## AlSb (F-43m) with Ge on 3.12% of the Al sites (5.4×10²⁰ cm⁻³), periodic array of neutral dopants, at the undoped r2SCAN+rVV10 lattice, no spin-orbit coupling
HSE06 on r²SCAN geometries results
remark: not checked against measurements
calculated VBM-referenced mean energy of the in-gap impurity band (IB) for minority spin: 1.54 eV
calculated lowest energy of the in-gap impurity band in the minority-spin channel with respect to the valence band edge: 1.18 eV
calculated highest energy of the dopant-induced gap band in the minority spin channel with respect to the VBM: 1.62 eV
electron filling of the in-gap impurity band (minority spin): 0.0 %
Ge-projected weight of the in-gap impurity band (minority spin): 20 %
contribution of the atoms neighboring Ge to the minority-spin in-gap impurity band: 44 %